Ag at a symmetric tilt GB (Σ11, GB plane (332), rotation axis [1-10]) in Mo (bcc), substituted for Mo, areal solute concentration 1.07 atoms/nm²
functional: DFT (r2SCAN)
closest Ag-Mo approach: 2.60 Å
net Bader charge of the Ag solute atom: -0.80 e
Δδ_n (normal expansion, relative to clean GB): 0.01 Å